[r2SCAN shifted to the HSE06 gap] BaLa₇Mg₅Nb₃O₂₄ in #1: refractive index at 589 nm (at 30° from a) = 2.11, refractive index at 589 nm (nearly perpendicular to the ac plane) = 2.12, refractive index at 589 nm (at 31° from c) = 2.16
[r2SCAN shifted to the HSE06 gap] Ag₂V₃PoS₆ in #189: refractive index at 589 nm (across c) = 3.74, refractive index at 589 nm (along c) = 4.91
[r2SCAN+rVV10 shifted to the HSE06 gap] Sr₂CaAl₂As₄ in #12: refractive index at 589 nm (along b) = 3.33, refractive index at 589 nm (at 17° from a) = 3.55, refractive index at 589 nm (at 37° from c) = 4.26
[r2SCAN shifted to the HSE06 gap] Ag₄TiS₄ in #121: refractive index at 589 nm (across c) = 2.91, refractive index at 589 nm (along c) = 2.83
[r2SCAN shifted to the HSE06 gap] Cs2AgCuF6 in I4/mmm: refractive index at 589 nm (across c) = 5.08, refractive index at 589 nm (along c) = 4.27
[r2SCAN shifted to the HSE06 gap] K₂CrWN₄ in #1: refractive index at 589 nm (nearly perpendicular to the ac plane) = 3.37, refractive index at 589 nm (at 56° from c) = 3.50, refractive index at 589 nm (at 26° from a) = 3.72
[r2SCAN+rVV10 shifted to the HSE06 gap] SbNS in #14: refractive index at 589 nm (nearly perpendicular to the bc plane) = 2.19, refractive index at 589 nm (along b) = 2.77, refractive index at 589 nm (at 9° from c) = 2.79
[r2SCAN+rVV10 shifted to the HSE06 gap] BaLuAgSe3 in Cmcm: refractive index at 589 nm (along a) = 2.80, refractive index at 589 nm (along b) = 2.71, refractive index at 589 nm (along c) = 2.77
[r2SCAN+rVV10 shifted to the HSE06 gap] C₁₂H₁₂Cl₄N₂O₄ in #15: refractive index at 589 nm (at 7° from a) = 1.69, refractive index at 589 nm (along b) = 1.76, refractive index at 589 nm (nearly perpendicular to the ab plane) = 1.80
[r2SCAN shifted to the HSE06 gap] Rb₃LiCe₂O₆ in #12: refractive index at 589 nm (perpendicular to the ab plane) = 1.85, refractive index at 589 nm (along b) = 1.95, refractive index at 589 nm (along a) = 1.96
[r2SCAN shifted to the HSE06 gap] AcNbON₂ in #99: refractive index at 589 nm (across c) = 3.32, refractive index at 589 nm (along c) = 2.67
[r2SCAN shifted to the HSE06 gap] Na₂BaSiO₄ in #121: refractive index at 589 nm (across c) = 1.67, refractive index at 589 nm (along c) = 1.71
[r2SCAN+rVV10 shifted to the HSE06 gap] Ba₂InSe₄ in #2: refractive index at 589 nm (nearly perpendicular to the ac plane) = 2.49, refractive index at 589 nm (at 8° from c) = 2.53, refractive index at 589 nm (nearly perpendicular to the bc plane) = 2.58
[r2SCAN+U shifted to the HSE06 gap] scheelite HoCrO₄: refractive index at 589 nm (across c) = 2.37, refractive index at 589 nm (along c) = 2.24
[r2SCAN+rVV10 shifted to the HSE06 gap] C₅H₃Br₂N in #62: refractive index at 589 nm (along a) = 1.97, refractive index at 589 nm (along b) = 1.60, refractive index at 589 nm (along c) = 2.11
[r2SCAN shifted to the HSE06 gap] thortveitite-type Mg2As2O7 in C2/m: refractive index at 589 nm (nearly perpendicular to the bc plane) = 1.71, refractive index at 589 nm (along b) = 1.72, refractive index at 589 nm (at 8° from c) = 1.73